DFT results

RbK2Cu3As2 (R-3m, no. 166), neutral K-site vacancy, 32-site supercell, all Δμ = 0 relative to the elemental phases by MACE-MPA-0 (machine-learned potential) → E_form 0.91 eV
AgBSe2 (I-42d, no. 122) by DFT-HSE06 → cell parameter a 5.775 Å, lattice constant c 9.149 Å, ρ_calc 6.021 g/cc, average nearest-neighbor distance 2.226 Å, minimum nearest-neighbour distance 2.082 Å
K2NaCrH6 (Fm-3m, no. 225), (110) surface plane, 11.4 Å thin film by DFT-HSE06 → theoretical band gap Eg 3.90 eV
stannite Cu2HgGeS4 (I-42m, no. 121), Cu-site Zn, site fraction 1/8 by N12 (remark: doubtful: it includes the strain energy of another functional's geometry) → substitutional energy 0.12 eV
Cu3Au-type PtNi3, Pt-site Re, site fraction 1/8 by DFT-r2SCAN (remark: doubtful) → total magnetization of the cell 20.14 μB
BaSr2Pd (Cmcm, no. 63), (001) surface plane, 10.4 Å thin film by DFT-HSE06 → electronic density of states near the Fermi level (within about 0.2 eV) 0.724 states/eV per atom
alpha-Gd2S3, S-site Se (site 3 of 3), site fraction 1/24 by r2SCANh → theoretical widest band gap in the vicinity of the Fermi level 1.164 eV, theoretical energy separation between the highest filled and lowest empty states 1.164 eV, total magnetization of the cell 112 μB, maximum local spin moment 7.019 μB [experiment: undoped Gd2S3 (phase not stated): band gap 2.55 eV]
K2NaBi (P63/mmc), (10-10) surface, 9.8 Å film by r2SCAN+SOC (remark: doubtful: it includes the strain energy of another functional's geometry) → surface formation energy 0.43 J/m^2
NaAlSe2 (I-42d, no. 122) by EV93 → electron band mass 0.27 m_e
AgGaSe2O8 (C2/m, no. 12), neutral Ag-on-Ga antisite defect, 48-site supercell, all Δμ = 0 relative to the elemental phases by DFT-HSE06 (remark: doubtful: it includes the strain energy of another functional's geometry) → E_form 6.65 eV
Cs2TeI4 (I4/mmm, no. 139), (101) surface plane, 19.3 Å thin film by DFT-r2SCAN → theoretical band gap Eg 1.84 eV
Nb2Pd (Fmmm), Mo substituting for Nb, 1 in 18 by PET-OMat-S (machine-learned potential) → substitutional energy 0.22 eV
MnFe8 (I4/mmm, no. 139) by DFT-HSE06 → theoretical band gap Eg 0.00 eV
Zr8N2O3 (C2/m) by MACE-MPA-0 (machine-learned potential) (remark: without LO-TO splitting) → highest-frequency Γ mode without LO–TO splitting 521 cm^-1
CrI3 (R-3), sheet, 1 layer by r2SCAN+rVV10 → cleavage energy Ecl 0.22 J/m^2
Sn3Ge3Si (Cm, no. 8), Sn-site In (site 5 of 6), site fraction 1/18 by DFT-PBEsol → electronic density of states near the Fermi level (within about 0.4 eV) 0.120 states/eV per atom